Simulation summary

- Sr$_3$Sn$_2$O$_7$ (No. 63): HSE06 hybrid DFT E$_{form}$ -2.4 eV atom⁻¹